crystal & symmetry & system & theory & remark & result \\
\hline
cubic LiZrAu4 & F-43m, cubic & - & DFT (PBEsol) & - & average volume per atom 18.7 Å³ per atom \\
trigonal BeZn2Se3 & P3m1, trigonal & - & HSE06 hybrid DFT & - & cell length a 6.758 Å; lattice parameter b 3.902 Å; unit-cell parameter c 9.605 Å; volumetric mass density 4.939 g/cm³; mean nearest-neighbor separation 2.345 Å; average distance from Se to its 4 nearest neighbors 2.395 Å \\
BaPtBi3 & Pmn21 & (010) surface, 6.5 Å film & vdW-DF3-opt2 & - & N(E) within ~0.2 eV of EF 0.739 states/eV per atom \\
cubic FeCoGaSi & F-43m, cubic & (110)-oriented surface, thickness t = 5.9 Å & DFT-LDA & doubtful: it includes the strain energy of another functional's geometry & surface energy per unit area 1.91 J/m^2 \\
GaScAlN2P & Cm & - & PET-OMAD-S (machine-learned potential) & - & incompressibility 120 GPa \\
tetragonal Sr2Ag2NiO2Se2 & I4/mmm, tetragonal & (100)-oriented surface, thickness t = 7.9 Å & r2SCAN meta-GGA & - & N(E) within ~0.2 eV of EF 0.171 states/eV per atom; spin polarization P close to the Fermi level 8.42 %; maximum local spin moment 1.571 Bohr magnetons \\
tetragonal AgCuInGaSe4 & I-4, tetragonal & Tl replacing In (TlIn), 1 out of 4 & HSE06 hybrid DFT & - & calculated max. energy gap near EF 0.755 eV; calculated HOMO-LUMO energy gap ΔEHL 0.755 eV \\
rhombohedral Sr3V2O8 & R-3m, rhombohedral & Na replacing vanadium (Na_V), 1 out of 4 & DD-r2SCANH & - & M_tot per cell 4 Bohr magnetons; maximum local spin moment 0.996 Bohr magnetons \\
tetragonal NbPd3Zn2 & P4/mmm, tetragonal & (110)-oriented surface, thickness t = 4.0 Å & r2SCAN meta-GGA & - & mean nearest-neighbor separation 2.632 Å; distance between the top and bottom atomic planes of the slab 2.150 Å; shortest interatomic contact 2.625 Å \\
tetragonal CaIn2Ga2 & I4/mmm, tetragonal & neutral antisite In on the Ga sublattice (InGa), 25-atom host supercell & r2SCAN+D3(BJ)-ATM & - & N(E) within ~0.4 eV of EF 0.254 states/eV per atom \\
Ba2SrCa & F-43m & - & DFT-LDA & - & N(E) within ~0.2 eV of EF 1.614 states/eV per atom \\
L12 VCo3 & - & Al replacing vanadium (Al_V), 1 out of 8 & r2SCAN meta-GGA & - & N(E) within ~0.4 eV of EF 0.866 states/eV per atom \\
Ag2GeSSe2 & Cmc21 & (010) surface, 7.1 Å film & r2SCAN+rVV10 & - & calculated lowest direct band-gap energy E_dir 1.327 eV \\
tetragonal K3OBr & P4/mbm, tetragonal & (100)-oriented surface, thickness t = 18.2 Å & DFT-LDA & - & ionization energy 2.03 eV \\
chalcopyrite MgSiAs2 & - & Cr replacing Si (CrSi), 1 out of 16 & r2SCAN meta-GGA & - & cell length a 5.910 Å; unit-cell parameter c 10.74 Å; ⟨d⟩ from the doped site to its 4 NNs 2.378 Å; ΔV/V (per-atom volumes) 0.227 % \\
trigonal Hf3Rh2NiGa3 & P31m, trigonal & neutral vacant Rh site (VRh), 27-atom host supercell & r2SCAN meta-GGA & - & average outward displacement of the defect's nearest neighbors -0.040 Å; maximum displacement of a host atom from its unrelaxed position 0.081 Å \\
rhombohedral Tl2MnSnCl6 & R-3, rhombohedral & (11-20)-oriented surface, thickness t = 11.1 Å & DFT (PBEsol) & not the ground state & total magnetic moment per atom 0.50 μB per atom \\
orthorhombic Ti5VAg8 & Cmmm, orthorhombic & - & r2SCAN meta-GGA & not the ground state; doubtful & average distance from V to its 14 nearest neighbors 2.970 Å \\
monoclinic Ga2STe2 & Cm, monoclinic & - & DFT (PBEsol) & - & incompressibility 27 GPa \\
rhombohedral Ni6ZnGa8 & R-3, rhombohedral & neutral native Ga interstitial (Ga_i), 30-atom host supercell, chemical potentials taken from the elemental phases & SCAN+rVV10 & doubtful: it includes the strain energy of another functional's geometry & defect formation enthalpy ΔHf 0.40 eV \\
Rb2Cu2ZrS4 & C2/m & - & SevenNet-l3i5 (machine-learned potential) & - & Voigt–Reuss–Hill shear modulus 22.50 GPa; polycrystalline Young's modulus (Hill) 57.62 GPa; Poisson's ratio from the Hill-averaged bulk and shear moduli 0.280; speed of sound (longitudinal, polycrystalline) 4.152 km/s; transverse sound velocity vt of the polycrystalline aggregate 2.294 km/s; Debye temperature (elastic) 270.3 K \\
tetragonal YHfSb & P4/nmm, tetragonal & neutral H interstitial (H_i), 24-atom host supercell & revTPSS & - & N(E) within ~0.4 eV of EF 0.722 states/eV per atom \\
CaSc4Ni5 & P4/mmm & (101) surface, 12.4 Å film & r2SCAN+rVV10 & - & work function 3.59 eV \\
rhombohedral CdSnO3 & R3c, rhombohedral & - & DFT (PBEsol) & doubtful & static dielectric constant ε0 16.3 \\